First-principles data

Cd₇Se₆Te (R3m, rhombohedral), Bi substitutional on Cd (Bi_Cd) (site 5 of 7), 1 in 21 by DFT-r2SCAN → substitution energy 2.24 eV
BaPbTi₂O₆ (Amm2, orthorhombic), neutral missing Ti atom (v_Ti), 30-atom cell by DFT-PBEsol → mean outward shift of the defect site's first shell of neighbours 0.180 Å, largest shift of a host atom 0.884 Å